Computed values

clean Rh(111) surface, O atom (in CHO2; bonded to C, and to Rh of the surface) of reacted HCOOH (split into CHO2 (on Rh) and H (on Rh)), surface coverage 1.01 nm⁻²; r2SCAN+rVV10 (remark: other products may be lower); d_O-C 1.25 Å; O–Rh bond length to the surface 2.13 Å; height z (z = 0 at the top heavy atom of the adsorbate-free surface) 2.1 Å
amorphous TiO2 with 4.1 OH per nm², reaction O-[C4H12NSi]* + Ti(NMe2)4 → O-Ti(NMe2)3* + [C4H12NSi]NMe2* (Ti(NMe2)4 = tetrakis(dimethylamido)titanium) at a full inhibitor layer of bis(dimethylamino)dimethylsilane (bound by SiMe2(NMe2)2 + H* → SiC4H12N* + C2H7N; 2.0 per nm²), less one molecule per cell,, 1.46 nm² cell; HSE06-D3(BJ)//r2SCAN+rVV10 (remark: not checked against measurements; one patch of a glass that a learned potential made); reaction energy with the products still adsorbed, referenced to the separated reactants -1.19 eV
fcc gold, gold-vacancy-assisted migration of gold-site vanadium, path: the lowest for long-range travel; RPBE (remark: the same calculation in PBEsol missed its lab check); lowest principal component of the activation elastic dipole tensor, transition state minus the orientation average of the ground state (positive if the crystal expands) 1.1 eV; middle principal value of the elastic dipole difference between the transition state and the orientational average of the ground state, positive for expansion 1.5 eV; largest eigenvalue of ΔPij = Pij(saddle) − ⟨Pij(ground state)⟩ averaged over orientations (positive for lattice expansion) 6.5 eV
N-substituted SiGe (F-43m, 3.7% N occupancy on the Si site, 8.7×10²⁰ cm⁻³), ordered alloy, periodically repeated neutral dopants, lattice constants fixed at the undoped r2SCAN values, no SOC; r2SCAN (remark: not checked against measurements); calculated change in Eg with doping (host-like valence edge to host-like conduction edge) 0.034 eV
wurtzite Al0.75Sc0.25N with O on 6.25% of the anion sites and compensating vacancies on 2.08% of the cation sites, (0001) film at +2% biaxial strain, one quasi-random Al35Sc12N45O3 cell; r2SCAN (remark: not checked against measurements); longitudinal acoustic velocity along c (open circuit) 8.98 km/s
bare (100) surface of TiN, ordered monolayer of the thiol C2H6S (R-SH → RS* + ½ H2, R = ethyl), molecular coverage 3.74 nm⁻², 1 per periodic cell; r2SCAN+rVV10 on rev-vdW-DF2 geometries (remark: not checked against measurements); ΔE_rxn per molecule (vs uncoated surface + gas, negative if favourable) -1.39 eV; Φ_bare 2.80 eV
a-InGaZnO4 (cooling rate 270 K/ps), O atom (of a hydroxyl; neighbours In at 2.12 Å (which has 6 O), In at 2.30 Å (6 O), In at 2.41 Å (4 O); H at 1.022 Å; 1.02 Å from the defect) at interstitial H (charge -1; as a hydroxyl; nearest metals Zn at 2.6 Å, In at 2.7 Å, In at 2.7 Å, In at 2.7 Å and In at 2.9 Å); r2SCAN (remark: such values missed their lab check; a learned potential made the glass; it may ionize in a larger cell; metals trap two of the electrons, and in HSE06 such forms are almost never as stable as charge +1); electric quadrupole coupling constant C_Q of the O-17 nucleus -3.49 MHz; ηQ 0.49
CH3(ads) on W(110); r2SCAN+rVV10//rev-vdW-DF2 (remark: the same calculation in rev-vdW-DF2 missed its lab check); adsorption energy E_ads (negative = bound) -2.76 eV; formation energy ΔEf with respect to gaseous CH4 and H2 -0.41 eV
the gas-phase dissociation GeBrI⁺ → GeI⁺ + Br; ωB97M-V//ωB97X-D3(BJ) (remark: not checked against measurements); D(0 K) 1.20 eV
single gas-phase pair of neutral Cr and Ba atoms, lowest potential curve found, separated-atom asymptote set to zero; scalar-relativistic r2SCAN (remark: not checked against measurements); interaction potential at an internuclear distance of 2.2 Å 0.768 eV; interaction potential at an internuclear distance of 2.4 Å 0.153 eV; interaction potential at an internuclear distance of 2.6 Å -0.161 eV; interaction potential at an internuclear distance of 2.8 Å -0.410 eV
alpha-aluminum oxide, Ga_Al center, charge +1, spin 1/2, about C1 symmetry, nucleus: Al with 6 O at 1.85 to 1.97 Å, 3.33 Å from the atom with the most spin; HSE06 (remark: the isotropic part lacks core polarization); ²⁷Al isotropic hyperfine coupling constant -9.01 MHz; ²⁷Al anisotropic hyperfine constant b (A∥ = a + 2b) 0.65 MHz
Ru(0001) surface covered by a quarter monolayer of oxygen on hcp sites in a (2×2) pattern, reaction aniline → NHPh* + H* (by N-H scission, with the H going to the surface's O), 1.01 nm² periodic slab model; RPBE//r2SCAN+rVV10 (remark: r2SCAN+rVV10 missed its lab check on barriers; the saddle may be that of another motion); barrier height measured from the adsorbed state 1.14 eV; TS energy relative to separated reactants 0.84 eV
4H-silicon carbide, C_Si–O_C pair, 4H host, complex of charge +2 spanning the Si site (4 C atoms 1.88–1.89 Å away) and the C site (4 Si atoms 1.88–1.90 Å away); r2SCAN (remark: such values missed their lab check; the frozen core may make Si's shifts 10 to 20% too large); initial-state Si 2p core-level binding-energy shift relative to the perfect crystal, averaged over 3 atoms 2.5 Å from the defect center 1.57 eV; initial-state Si 2p core-level binding-energy shift relative to the perfect crystal, averaged over 3 atoms 3.9 Å from the defect center 0.87 eV
the reaction SiH3Cl* → SiH2Cl* + H* on Co/Si-terminated CoSi2(110); optB88-vdW//rev-vdW-DF2 (remark: not checked against measurements); reaction energy E_rxn, non-interacting separate adsorbates -0.77 eV
clean (110) surface of RuAl, surface Ru atom (bonded to 6 Al and 4 Ru, and to Cl of the adsorbate; 0.1 Å above the adsorbate-free surface's top heavy atom) beside intact adsorbed HCl, surface coverage 1.00 nm⁻²; r2SCAN ΔSCF on r2SCAN+rVV10 geometries (remark: its lab check passed, but had no case like this; its calibration, in a metal, may not carry over; at best metastable, as a reacted form is lower); Ru 3d5/2 binding energy (referenced to the Fermi level, calibrated to one measured line) 278.72 eV
the reaction CH3NCH* → CH2NCH* + H* on Al-terminated θ-CuAl2(001); r2SCAN+rVV10//rev-vdW-DF2 (remark: the same calculation in rev-vdW-DF2 missed its lab check); reaction barrier measured from the adsorbed reactant 0.96 eV
niobium phosphide (space group I4_1md, No. 109), free-standing 0.67 nm thick (100) film, 4-monolayer film, J ∥ [010], 300 K; r2SCAN (remark: not checked against measurements); ballistic conductance per unit width at E − EF = -0.2 eV 3.38 G₀/nm; ballistic conductance per unit width at E − EF = -0.1 eV 3.18 G₀/nm; ballistic conductance per unit width at E − EF = +0.1 eV 4.43 G₀/nm; ballistic conductance per unit width at E − EF = +0.2 eV 3.30 G₀/nm
C2H5* → C2H4* + H* on Si-terminated TiSi(210) (b < c < a); r2SCAN+rVV10//rev-vdW-DF2 (remark: the same calculation in rev-vdW-DF2 missed its lab check); reaction barrier measured from the adsorbed reactant 0.71 eV
cubic rocksalt (B1) GaN with 45.8% scandium substitution on the cation sublattice, fully relaxed, single Ga26Sc22N48 SQS; HSE06 on r2SCAN+rVV10 geometries (remark: not checked against measurements); valence band edge relative to the wurtzite VBM, with levels aligned at the anions 0.72 eV; conduction band minimum relative to that of the wurtzite phase, anion-aligned -0.54 eV
gas-phase reaction SiH(CH3)3 → Si(CH3)3 + H; RPBE//PBE0-D3(BJ) (remark: not checked against measurements); reaction enthalpy at 298 K 360.3 kJ mol⁻¹
amorphous In-Zn mixed oxide with a molar In-to-Zn ratio of 1:5, metal atom (of those within 4 Å) whose 1s level changes most at interstitial H (charge +1); HSE06 on r2SCAN geometries (remark: such values missed their lab check; a learned potential made the glass; most sites include a lasting rearrangement of the glass); average absolute value of e²qQ/h (C_Q) for ⁶⁷Zn at 7 such sites occupied by zinc 21.2 MHz; minimum magnitude of the ⁶⁷Zn quadrupolar coupling constant C_Q over 7 sites where that atom is Zn 12.1 MHz; 7-site maximum of the magnitude of C_Q = eQV_zz/h for Zn-67 where the atom in question is Zn 50.8 MHz; spread (1 s.d.) in the absolute value of the nuclear quadrupole coupling constant C_Q of ⁶⁷Zn among 7 sites where the atom is zinc 13.2 MHz
SiH3F/RhSi(011) (MnP-type, Si-terminated, axes b < a < c); optB88-vdW//rev-vdW-DF2 (remark: the same calculation in rev-vdW-DF2 missed its lab check; some starts fell apart, so it may be short-lived); adsorption energy E_ads (negative = bound) -0.58 eV; formation energy taking HF(g), SiH4(g) and H2(g) as reference states -1.74 eV
Ir(CH3C(O)CC(CH3)O)(CO)2/Ir(111); r2SCAN+rVV10//rev-vdW-DF2 (remark: the same calculation in rev-vdW-DF2 missed its lab check); ΔEf [Ir(s), CH4(g), H2O(g), H2(g) reference] 7.74 eV
polar orthorhombic (Pca21) HfO2 with Dy on 18.8% of the cation sites and compensating vacancies on 4.69% of the O sites, fully relaxed (zero stress), one Hf26Dy6O61 SQS realization, single ferroelectric domain, Voigt axes 1 ∥ long lattice vector and 3 ∥ P counted from fluorite; r2SCAN+rVV10 (remark: the polar phase is strongly distorted); clamped-ion piezoelectric stress constant e33 0.36 C m⁻²; internal-strain part of the piezoelectric stress constant e33 -0.67 C m⁻²; unrelaxed-ion elastic constant C33 438 GPa